r²SCAN run on trigonal Mo12Mg7Rb2O32 (P-3m1) finished: heat of formation = -2.3 eV atom⁻¹
r²SCAN run on B2 CoTi (Pm-3m) finished: V/N = 13 Å³/atom
HSE06 run on Ba4La6Si6O25 (Pm) finished: computed band gap = 4.3 eV
r²SCAN run on orthorhombic VAgCs2Te4 (Fddd) finished: electronic contribution to the dielectric constant from r2SCAN = 6.04
r²SCAN run on tetragonal HgLi2SiC2 (I-42d) finished: energy above the convex hull of competing phases = 561 meV atom⁻¹
r2SCAN+rVV10 run on Ag3Al5S9 (P1), no spin finished: heat of formation = -0.9 eV atom⁻¹
r²SCAN run on hexagonal W2N3, no spin finished: ρ = 11.80 g cm⁻³, energy of cohesion = 6.24 eV atom⁻¹, N(E_F) = 0.371 per eV per atom
r²SCAN run on monoclinic Sr2AgB2O6 (C2/m) finished: ρ = 4.80 g cm⁻³, energy above the convex hull of competing phases = 13 meV atom⁻¹, energy of cohesion = 5.76 eV atom⁻¹
r2SCAN+U, at the ground state's structure run on Gd2Si2O7 (P21/c) finished: estimated depth of the Ce³⁺ 5d level below the conduction band edge = 0.82 eV
r2SCAN+rVV10 run on Mg2Cd2TeS3 (Pmn21) finished: bulk modulus K = 55 GPa
r2SCAN with the RPA's correction run on orthorhombic MnSiN2 (Pna2_1), neutral N vacancy (V(N)) finished: RPA-corrected nitrogen vacancy formation energy = 4.44 eV
r²SCAN run on MnFeCoSi (F-43m) finished: ρ = 7.64 g cm⁻³, energy above the convex hull of competing phases = 71 meV atom⁻¹, energy of cohesion = 4.62 eV atom⁻¹, N(E_F) = 0.31 per eV per atom